## pristine (001) facet of m-HfO2, F atom (bonded to W, and to 2 Hf of the surface; one of 2 alike) of intact adsorbed WF6, adsorption density 0.95 nm⁻²
HSE06 ΔSCF on r²SCAN+rVV10 geometries results
remark: its lab check passed, but had no case like this; the surface is metastable, as it has a lower form; at best metastable, as a reacted form is lower; a bond of the surface opens
core-level F 1s binding energy (from the vacuum level of the adsorbate-free surface, calibrated to one measured line): 691.97 eV

## HZO [Pc, monoclinic], complex of a La-on-Hf substitution and an Y-on-Zr substitution, polar orthorhombic phase, Hf and Zr in alternate (001) planes, charge -1, spin 1/2, about C1 symmetry, nucleus: O with 2 Hf at 2.13 to 2.20 Å, 1 Zr at 2.27 Å and 1 O at 2.28 Å, with the most spin
HSE results
remark: this charge is never the stable one; the defect's images may have set the spin's place
principal ¹⁷O hyperfine value (smallest in size): 28.7 MHz
principal ¹⁷O hyperfine value (middle in size): 30.2 MHz
principal ¹⁷O hyperfine value (largest in size): -233 MHz
core-polarization part of the isotropic ¹⁷O hyperfine coupling: 75.4 MHz

## amorphous Ga-Zn oxide (Ga:Zn = 1:1), O atom (bonded to 2 Ga and 1 Zn at 1.80 to 1.94 Å), defect-free, quenched sample 8
r²SCAN results
remark: such values missed their lab check; a learned potential made the glass
quadrupole coupling C_Q of ¹⁷O: 5.22 MHz
field-gradient asymmetry η: 0.33

## Ir growth on Ir(100) by thermal ALD with alternating pulses of Ir(acac)3 and O3, doses: 10 Pa for 2 s then 100 Pa for 10 s, with 5 s purges, acac: acetylacetonate
a mean-field microkinetic model on RPBE//rev-vdW-DF2 (worse than guessing on published processes) results
remark: this model missed its lab check; the model has no sink for the precursor's carbon, so any that stays limits growth; saturation is unsure, as dense layers rebuild the surface; etching; that may be false, as this functional puts deposition too far uphill; etching may be this functional's error
net Ir growth per cycle (100 °C): -1500 atoms/nm²
net Ir growth per cycle (200 °C): -1.5e+07 atoms/nm²
net Ir growth per cycle (300 °C): -1.2e+07 atoms/nm²
net Ir growth per cycle (400 °C): -1e+07 atoms/nm²

## amorphous indium magnesium oxide (In:Mg = 5:1 in atomic ratio) with interstitial hydrogen, EF at the CBM, referenced to ½H2
DD-PBE0 results
remark: a learned potential made the glass; the activation energy is too high, to judge by measurements on In-Ga-Zn oxides
standard deviation over samples of the lowest formation energy plus long-range migration barrier (charge +1): 0.16 eV

## amorphous phase of In-Ga-Zn-O with 3:1:2 cation stoichiometry, H atom (of a hydroxyl; nearest O at 0.979 and 2.63 Å; its O has Ga at 1.90 Å (which has 4 O), Zn at 2.20 Å (4 O), In at 2.34 Å (6 O); H at 1.88 Å) at two interstitial H from a split H2 (charge 0; as one H on metal and a hydroxyl; the metals nearest to either H are Zn at 1.6 Å, Zn at 1.9 Å, Ga at 2.3 Å, Zn at 2.5 Å and In at 2.7 Å)
HSE06 on r²SCAN geometries results
remark: such values missed their lab check, which had only other elements; a learned potential made the glass; includes a lasting rearrangement of the glass
quadrupole coupling C_Q of ²H: 0.261 MHz
field-gradient asymmetry η: 0.03

## the product complex of the gas-phase ligand exchange Zr(CH3)F3 + Al(CH3)3 → Zr(CH3)2F2 + Al(CH3)2F, singlet
ωB97X-D3(BJ) results
Al-F distance (bond that the reaction forms): 1.81 Å
Al-F Mayer bond order (bond that the reaction forms): 0.59

## gaseous S(OH)(OtBu), name: (tert-butoxo)(hydroxo)sulfur
ωB97M-V//ωB97X-D3(BJ) results
remark: not checked against measurements
vertical ionization energy: 8.61 eV
adiabatic ionization energy: 7.95 eV
adiabatic electron affinity (the anion is rearranged): 1.22 eV
anion vertical detachment energy (the anion is rearranged): 2.23 eV

## H loss from SiH2Cl2* to give SiHCl2* and H* on the Si-terminated (10-12) facet of TaSi2 already carrying 7.9 Br adatoms per nm², slab cell with a surface area of 1.53 nm²
rev-vdW-DF2 results
remark: this method missed its lab check on clean surfaces' barriers; the surface itself rearranges; the layer rearranges into a higher form than its reference, and a lower one may exist; the layer has a lower arrangement that the search missed; may include a further rebuilding of the surface; the barrier may be far too high, as the top wasn't joined to the reactant; no saddle, as the path falls straight to the products
energy of the proposed path's top above the separately adsorbed products: 1.01 eV

## cadmium telluride, complex of a P-on-Te substitution and a P-on-Te substitution, +1 charge state, C_2v configuration
RPBE at r²SCAN's lattice results
bond length P-P (at the defect, 64-site cell, one k-point): 2.186 Å

## CoCl2(10-14) with one added CoCl2 unit, reaction Co(N2H4)2* + 2 Cl* → CoCl2(N2H4)2(g) at the added Co atom (originally bonded to 4 Cl), 1.49 nm² cell
HSE06-D3(BJ)//r²SCAN+rVV10 results
remark: not checked against measurements; another spin state is close in energy
desorption energy of the etch product: 2.44 eV

## non-crystalline Al2O3 carrying 7.2 OH per nm² of surface, Cl atom (in Cl5Si2; bonded to Si; one of 5 alike) of the adsorbed product of the step O-H* + Si2Cl6 → O-Si(SiCl3)Cl2* + HCl (SiCl3 = trichlorosilyl), adsorption density 0.90 nm⁻²
PBEsol ΔSCF on r²SCAN+rVV10 geometries results
remark: not checked against measurements; one small patch, and a learned potential made the glass; the surface is metastable, as it has a lower form; the product may have lower forms
core-level Cl 2p3/2 binding-energy shift (relative to Cl bonded to Si in gaseous Si2Cl6): -1.24 eV

## sphalerite-type AlN with B and Y occupying 8.33% and 8.33% of the cation sublattice, respectively, zero stress, one Al40B4Y4N48 special quasirandom structure (SQS)
r²SCAN+rVV10 results
remark: the same calculation in HSE06 missed its lab check
calculated band gap (counting any defect levels): 3.26 eV

## polar Pca2₁ phase of ZrO2 with 12.5 cat.% Sc and compensating vacancies on 3.12% of O sites, film orientation (001), 0% biaxial strain, single quasi-random Zr28Sc4O62 supercell, lowest unconstrained path located for switching 32 formula units
r²SCAN+rVV10 results
remark: not checked against measurements
switching barrier: 10.3 meV per formula unit

## single Sn adatom at a close-packed step on vicinal Nb(110)
RPBE results
remark: the slab's magnetism may be an artefact
energy at the step's foot relative to the terrace: -0.936 eV

## amorphous indium-gallium oxide (2:1 In:Ga), O atom (neighbours Ga at 1.84 Å (which has 4 O), In at 2.14 Å (6 O), In at 2.15 Å (5 O)), defect-free quenched configuration #3, spectral broadening 1 eV, measured ZnO peak used as the energy calibration standard
LAK with a full core hole on r²SCAN geometries results
remark: such values missed their lab check; a learned potential made the glass
onset of the O K-edge absorption (where the cross-section reaches 0.25 Mb): 532.08 eV
centroid of the O K-edge absorption (over 528 to 548 eV): 538.23 eV
peak energy of the O K-edge absorption (1st of 2 peaks): 534.3 eV
peak energy of the O K-edge absorption (2nd of 2 peaks): 536.6 eV

## TiAl [P4/mmm], He migration by the interstitial mechanism, in the slowest direction, within the (001) plane
r²SCAN+rVV10 + harmonic transition-state theory on rescaled r²SCAN geometries and vibrations results
remark: not checked against measurements; run without spin, though r2SCAN would give the crystal moments; most of the impurity would be trapped at vacancies, so a measured diffusivity would be lower
log10 of the diffusivity in m²/s (100 °C): -10.3
log10 of the diffusivity in m²/s (400 °C): -8.6
log10 of the diffusivity in m²/s (800 °C): -7.8
activation energy of diffusion (Arrhenius slope at 400 °C): 0.28 eV
log10 of the diffusion prefactor D0 in m²/s (400 °C): -6.5

## Si(110):H (1 H per top Si) + 0.8 HF/nm², recoil ejection of SiHF from the surface, SiHF recoiling as a unit along the outward normal, bound to the surface by 2 Si–Si bonds, its Si initially 1.45 Å below the uppermost atom, 1.25 nm² supercell at 0 K
r²SCAN molecular dynamics results
remark: not checked against measurements
outward kinetic energy left to the SiHF once it has escaped (estimated after a recoil of 6.557 eV): 0.13 eV
outward kinetic energy left to the SiHF once it has escaped (estimated after a recoil of 6.918 eV): 0.67 eV

## amorphous indium-zinc oxide (1:3 In:Zn), O atom (of those within 4 Å) whose 1s level changes most at an O vacancy (charge 0)
r²SCAN with half a core hole results
remark: such values missed their lab check; a learned potential made the glass; most sites may ionize in a larger cell; some sites aren't minima in HSE06; some sites include a lasting rearrangement of the glass
centroid of the O K-edge absorption (over 528 to 548 eV, with 1 eV broadening, calibrated to ZnO's measured peak, mean over the 3 sites where it's bonded to 2 In and 2 Zn): 538.77 eV
centroid of the O K-edge absorption (over 528 to 548 eV, with 1 eV broadening, calibrated to ZnO's measured peak, mean over the 4 sites where it's bonded to 3 In and 1 Zn): 538.21 eV
centroid of the O K-edge absorption (over 528 to 548 eV, with 1 eV broadening, calibrated to ZnO's measured peak, mean over the 11 sites where it's bonded to 1 In and 3 Zn): 538.56 eV
centroid of the O K-edge absorption (over 528 to 548 eV, with 1 eV broadening, calibrated to ZnO's measured peak, mean over the 7 sites where it's bonded to 4 Zn): 538.71 eV
shift of the onset of the O K-edge absorption (relative to the same atom without the defect, mean over 27 sites): -0.32 eV
shift of the onset of the O K-edge absorption (relative to the same atom without the defect, lowest of 27 sites): -1.02 eV

## initially bare rutile TiO2(110), after replacing 1.7 O per nm² by S, 1.15 nm² cell
r²SCAN+rVV10 results
remark: sensitive to the slab's thickness
mean Bader charge before the modification (surface Ti bonded to 1 S of the added atoms): 2.33 e
mean Bader charge after the modification (surface Ti bonded to 1 S of the added atoms): 2.26 e
mean length of the intact back bonds to O before the modification (surface Ti bonded to 1 S of the added atoms): 1.978 Å
mean length of the intact back bonds to O after the modification (surface Ti bonded to 1 S of the added atoms): 1.944 Å

## gas-phase dissociation CoCp(thf)⁺ → CoCp⁺ + THF, thf: tetrahydrofuran
ωB97M-V//ωB97X-D3(BJ) results
remark: not checked against measurements
dissociation energy at 0 K: 2.30 eV

## IrAl3 [P6_3/mmc, hexagonal], unsupported (0001) film with a thickness of 0.77 nm, made, 6 atomic layers, Al termination on both faces, as-cut d12 = 1.32 Å to the mixed Al/Ir subsurface layer
PBEsol on rescaled r²SCAN geometries results
remark: this method missed its lab check on elements' work functions
work function: 3.65 eV

## aluminum nitride, complex of a Hf-on-Al substitution and a S-on-N substitution, charge 0, spin 1, about C3v symmetry, nucleus: Al with 3 N at 1.85 to 1.87 Å and 1 S at 2.19 Å, 3.76 Å from the atom with the most spin, mean of 3 alike
PBEsol on HSE06 geometries results
remark: the isotropic part lacks core polarization
isotropic ²⁷Al hyperfine coupling a: 24.7 MHz
axial ²⁷Al hyperfine coupling b (A∥ = a + 2b): 1.89 MHz

## unpassivated GaSb(110) surface, etch step *Ga + *SbH2 + HF(g) → *Ga-F + SbH3(g) (HF turning SbH2 into SbH3; once the site has reacted with 2 HF), 1.58 nm² slab cell
RPBE//r²SCAN+rVV10 results
remark: not checked against measurements; the reference surface relaxed to a lower form
adsorption energy before reaction (negative if bound): -0.25 eV
reaction energy (from the separated reactants to the separated products): 0.50 eV
reaction energy (from the separated reactants to the adsorbed products, before desorption): 0.63 eV